Simulation summary

## baddeleyite-type hafnia, defect pair of tantalum at the hafnium position and nitrogen at the oxygen position, charge +1, spin 1/2, on the O site with 3 Hf at a mean 2.08 Å, about C1 symmetry, nucleus: Hf with 6 O at 2.05 to 2.24 Å and 1 N at 2.16 Å, 2.16 Å from the atom with the most spin
DFT-HSE06 results
remark: this charge is never the stable one
net unpaired spin inside the atomic Voronoi polyhedron: 0.002 electrons
site-projected net spin of s character (PAW sphere): -0.001 electrons
d-projected spin magnetization within the atom's PAW sphere: -0.002 electrons

## 3C-silicon carbide (space group #216), magnesium at the silicon position, 3C polytype, charge -1, spin 1/2, about C3v symmetry, nucleus: Si with 4 C at 1.86 to 1.89 Å, 1.86 Å from the atom with the most spin, mean of 3 alike
DD-PBE0 on HSE06 geometries results
net unpaired spin inside the atomic Voronoi polyhedron: 0.004 electrons